Q: What does r²SCAN on r²SCAN+rVV10 geometries give for a free-standing (-111) film of 6 cation layers cut from monoclinic (P21/c) ZrO2 (bare, doped with 2 Nd for Zr and 1 O vacancy per 44 Å² cell, dopants in the second cation layer) (remark: the same calculation in r2SCAN+rVV10 missed its lab check; includes a move of the O vacancy to the surface)?
A: The E_seg (vs. film center, < 0 favorable) is -0.416 eV per Nd.

Task: estimate the PBEsol result for an added S atom in TiSi2 [Fddd, orthorhombic] (on the Si sublattice, displacing the host Si, axes ordered a < b < c) (remark: not checked against measurements; a lower pair with a displaced host atom isn't counted).
Answer: relative formation energy of S (most stable site = 0) under extreme Ti-rich conditions, at which a native defect forms at no energy cost 3.40 eV, relative formation energy of S (most stable site = 0) under extreme Si-rich conditions, at which a native defect forms at no energy cost 1.64 eV and formation energy above that of the most favorable S site, for chemical potentials at the middle of their allowed range 2.52 eV